Computed values

C2H2 on Ru(0001) precovered with 0.25 ML O in hcp sites, (2×2) cell, molecular adsorbate, areal density 0.99 nm⁻² | r2SCAN+rVV10 (remark: some Bader basins are ill defined) | total Bader charge summed over the adsorbate atoms, net of nuclear charge -0.43 e
incoming H atom adsorbed on Mo(321) with 10.8 O per nm² already on the surface, lateral cell area: 1.11 nm² | rev-vdW-DF2 | q_Bader(ads) -0.35 e | change in surface work function after adsorption -0.24 eV | top harmonic vibrational frequency of the adsorbed species 1393 cm^-1
atomic Si coadsorbed with 7.9 preadsorbed CO per nm² on Rh(111), lateral cell area: 1.01 nm² | rev-vdW-DF2 | q_Bader(ads) 0.89 e | change in surface work function after adsorption -0.38 eV | top harmonic vibrational frequency of the adsorbed species 334 cm^-1